Simulation summary

Compound; Symmetry; Functional; Energy relative to the P-62c order [meV/atom]
hexagonal IrGa₆TeSe; P-6; PBEsol; 3.777